Computed values

Compound; System; Theory; Result
first intermediate in the aqueous cleavage of the Si-O bond of SiF2-O in the ring SiF2O(SiH2O)4 (a cluster model of SiO2) by H3PO4; "3 further explicit waters, etchant at 1 mol/L, associative path; at this point: adduct"; ωB97M-V/SMD//B3LYP-D4; "Wiberg index of the scissile Si–O bond to the leaving group 0.69; IAO charge on the central Si atom 1.98 e; IAO partial charge of the leaving oxygen atom -1.02 e"
second transition state in the aqueous cleavage of the Si-O bond of Si(CH2CH2CF3)(OH)2-OSiH3 (a cluster model of a low-k film or a silane's monolayer) by F⁻; "3 further explicit waters, etchant at 1 mol/L, associative path; at this point: Si-O breaks"; ωB97M-V/SMD//B3LYP-D4; "Wiberg index of the scissile Si–O bond to the leaving group 0.22; IAO charge on the central Si atom 1.85 e; IAO partial charge of the leaving oxygen atom -1.04 e"
intermediate 2 of the Si(OH)F2-OSiH3 + NH2O⁻ reaction in water (Si–O scission, cluster model of SiO2); "3 further explicit waters, etchant at 1 mol/L, associative path; at this point: adduct"; ωB97M-V/SMD//B3LYP-D4; "Wiberg index of the scissile Si–O bond to the leaving group 0.53; IAO charge on the central Si atom 1.87 e; IAO partial charge of the leaving oxygen atom -1.02 e"
second transition state in the aqueous cleavage of the Si-O bond of Si(OH)3-OPO(OH)2 (a cluster model of phosphosilicate glass) by HF; "3 further explicit waters, etchant at 1 mol/L, associative path; at this point: Si-O breaks"; ωB97M-V/SMD//B3LYP-D4; "Wiberg index of the scissile Si–O bond to the leaving group 0.20; IAO charge on the central Si atom 1.97 e; IAO partial charge of the leaving oxygen atom -1.00 e"
second intermediate in the aqueous cleavage of the Si-O bond of Si(OSiH3)2F-OSiH3 (a cluster model of SiO2) by HF with H3O⁺; "3 further explicit waters, etchant at 1 mol/L, its parts already together, associative path; at this point: adduct"; ωB97M-V/SMD//B3LYP-D4; "Wiberg index of the scissile Si–O bond to the leaving group 0.37; IAO charge on the central Si atom 1.97 e; IAO partial charge of the leaving oxygen atom -0.83 e"
first transition state (TS1) for H2F3⁻ attack on SiF3-OSiH3 (a cluster representing SiO2) leading to Si–O bond rupture in water; "3 further explicit waters, etchant at 1 mol/L, associative path; at this point: Si-F forms"; ωB97M-V/SMD//B3LYP-D4; "Wiberg index of the scissile Si–O bond to the leaving group 0.78; IAO charge on the central Si atom 2.09 e; IAO partial charge of the leaving oxygen atom -1.02 e; Wiberg bond index of the forming Si–F bond 0.16"
the second transition state in the aqueous cleavage of the Si-O bond of Si(OPO(OH)2)(OSiH3)2-OSiH3 (a cluster model of SiO2) by F⁻; "3 further explicit waters, etchant at 1 mol/L, associative path; at this point: Si-O breaks and H transfer"; ωB97M-V/SMD//B3LYP-D4; "Wiberg index of the scissile Si–O bond to the leaving group 0.38; IAO charge on the central Si atom 1.92 e; IAO partial charge of the leaving oxygen atom -0.89 e"
second transition state in the aqueous cleavage of the Si-O bond of SiF2-O in the ring SiF2O(SiH2O) (a cluster model of strained SiO2) by F⁻; "3 further explicit waters, etchant at 1 mol/L, associative path; at this point: Si-O breaks"; ωB97M-V/SMD//B3LYP-D4; "Wiberg index of the scissile Si–O bond to the leaving group 0.20; IAO charge on the central Si atom 2.06 e; IAO partial charge of the leaving oxygen atom -1.04 e"
first transition state in the aqueous cleavage of the Si-O bond of Si(OH)2-O in the ring Si(OH)2O(Si(OH)2O)2 (a cluster model of strained SiO2) by H3PO4; "3 further explicit waters, etchant at 1 mol/L, associative path; at this point: Si-O forms and H transfer"; ωB97M-V/SMD//B3LYP-D4; "Wiberg index of the scissile Si–O bond to the leaving group 0.67; IAO charge on the central Si atom 1.90 e; IAO partial charge of the leaving oxygen atom -1.02 e; Wiberg bond index of the forming Si–O bond 0.28"
intermediate in the aqueous cleavage of the Si-O bond of Si(OH)2-O in the ring Si(OH)2O(SiH2O) (a cluster model of strained SiO2) by HF2⁻; "3 further explicit waters, etchant at 1 mol/L, associative path; at this point: adduct"; ωB97M-V/SMD//B3LYP-D4; "Wiberg index of the scissile Si–O bond to the leaving group 0.35; IAO charge on the central Si atom 1.92 e; IAO partial charge of the leaving oxygen atom -0.99 e; Wiberg bond index of the newly formed Si–F bond 0.55"
first transition state in the aqueous cleavage of the Si-O bond of Si(OSiH3)2(OH)-OSiH3 (a cluster model of SiO2) by water (helped by H2PO4⁻); "3 further explicit waters, etchant at 1 mol/L, associative path; at this point: Si-O forms"; ωB97M-V/SMD//B3LYP-D4; "Wiberg index of the scissile Si–O bond to the leaving group 0.67; IAO charge on the central Si atom 1.90 e; IAO partial charge of the leaving oxygen atom -1.00 e; Wiberg bond index of the forming Si–O bond 0.21"
intermediate in the aqueous cleavage of the Si-O bond of Si(C3H7)(OH)2-OSiH3 (a cluster model of a low-k film or a silane's monolayer) by water; "3 further explicit waters, in pure water, associative path; at this point: adduct"; ωB97M-V/SMD//B3LYP-D4; "Wiberg index of the scissile Si–O bond to the leaving group 0.53; IAO charge on the central Si atom 1.76 e; IAO partial charge of the leaving oxygen atom -1.04 e"